When ZrMo2Si6 (space group C222) is calculated with PBEsol, the heat of formation is -0.57 eV atom⁻¹.

We ran PBEsol on Cd3ZnS4 (space group I-42m) and found that its heat of formation is -0.69 eV atom⁻¹.

We ran MACE-MPA-0 (machine-learned potential) on Zr4N (space group Cmmm) and found that its heat of formation is -0.72 eV atom⁻¹.

When Cs2I5Cl (space group R-3m) is calculated with LDA, the heat of formation is -1.20 eV atom⁻¹.